La2Y5Sc2 (P-1, triclinic) by r²SCAN (remark: metallic, and in good metals electrons carry most of the heat) → ratio of bulk to shear moduli (K/G) 1.71, v_l 3.66 km/s, shear wave velocity 2.10 km/s, mean acoustic wave velocity 2.33 km/s, Debye temperature (Θ_D) 218 K, minimum lattice thermal conductivity 0.43 W/(m K)
NiPtIrO6 (P-31c) by r2SCAN+U → ratio of bulk to shear moduli (K/G) 2.17, v_l 5.18 km/s, shear wave velocity 2.77 km/s, mean acoustic wave velocity 3.09 km/s, Debye temperature (Θ_D) 417 K, minimum lattice thermal conductivity 1.2 W/(m K)
BaAg2SnSe3S (P1, triclinic) by r2SCAN+rVV10 → ratio of bulk to shear moduli (K/G) 2.45, v_l 3.21 km/s, shear wave velocity 1.65 km/s, mean acoustic wave velocity 1.85 km/s, Debye temperature (Θ_D) 183 K, minimum lattice thermal conductivity 0.40 W/(m K)
Fe7(AsO4)6 (P-1, triclinic) by r2SCAN+U → ratio of bulk to shear moduli (K/G) 2.18, v_l 6.07 km/s, shear wave velocity 3.24 km/s, mean acoustic wave velocity 3.62 km/s, Debye temperature (Θ_D) 467 K, minimum lattice thermal conductivity 1.3 W/(m K)
CsRbS (P4/nmm, tetragonal) by r2SCAN+rVV10 → ratio of bulk to shear moduli (K/G) 2.53, v_l 2.82 km/s, shear wave velocity 1.43 km/s, mean acoustic wave velocity 1.61 km/s, Debye temperature (Θ_D) 139 K, minimum lattice thermal conductivity 0.27 W/(m K)
ZnAs2 (P21/c) by r²SCAN → ratio of bulk to shear moduli (K/G) 1.74, v_l 4.56 km/s, shear wave velocity 2.60 km/s, mean acoustic wave velocity 2.89 km/s, Debye temperature (Θ_D) 302 K, minimum lattice thermal conductivity 0.67 W/(m K) [observed: Debye temperature 234 K (monoclinic)]
La2Ni4GaSi (P-3m1, trigonal) by r²SCAN (remark: metallic, and in good metals electrons carry most of the heat) → ratio of bulk to shear moduli (K/G) 3.08, v_l 4.54 km/s, shear wave velocity 2.16 km/s, mean acoustic wave velocity 2.43 km/s, Debye temperature (Θ_D) 277 K, minimum lattice thermal conductivity 0.72 W/(m K)
Cs3Rb2InBr6 (C2/m, monoclinic) by r2SCAN+rVV10 → ratio of bulk to shear moduli (K/G) 2.57, v_l 2.50 km/s, shear wave velocity 1.27 km/s, mean acoustic wave velocity 1.42 km/s, Debye temperature (Θ_D) 121 K, minimum lattice thermal conductivity 0.23 W/(m K)
CaTaNbIr2 (I-4m2, tetragonal) by r²SCAN (remark: metallic, and in good metals electrons carry most of the heat) → ratio of bulk to shear moduli (K/G) 2.82, v_l 4.58 km/s, shear wave velocity 2.24 km/s, mean acoustic wave velocity 2.52 km/s, Debye temperature (Θ_D) 274 K, minimum lattice thermal conductivity 0.67 W/(m K)
LaAuIn6 (P4/mmm, tetragonal) by r²SCAN (remark: metallic, and in good metals electrons carry most of the heat) → ratio of bulk to shear moduli (K/G) 4.59, v_l 3.12 km/s, shear wave velocity 1.28 km/s, mean acoustic wave velocity 1.45 km/s, Debye temperature (Θ_D) 145 K, minimum lattice thermal conductivity 0.36 W/(m K)
Y2Pd2Cu (Immm, orthorhombic) by r²SCAN (remark: metallic, and in good metals electrons carry most of the heat) → ratio of bulk to shear moduli (K/G) 4.41, v_l 4.19 km/s, shear wave velocity 1.75 km/s, mean acoustic wave velocity 1.98 km/s, Debye temperature (Θ_D) 217 K, minimum lattice thermal conductivity 0.58 W/(m K)
CeTiGe (I4/mmm, tetragonal) by r²SCAN (remark: metallic, and in good metals electrons carry most of the heat) → ratio of bulk to shear moduli (K/G) 1.51, v_l 4.68 km/s, shear wave velocity 2.77 km/s, mean acoustic wave velocity 3.07 km/s, Debye temperature (Θ_D) 322 K, minimum lattice thermal conductivity 0.71 W/(m K)